First-principles data

At the PET-OMAD-S+D3(BJ) (machine-learned potential) level, W2SnS3Se3 in Cm (remark: without LO-TO splitting) shows a maximum zone-center phonon frequency (no LO-TO splitting) of 365 cm-1.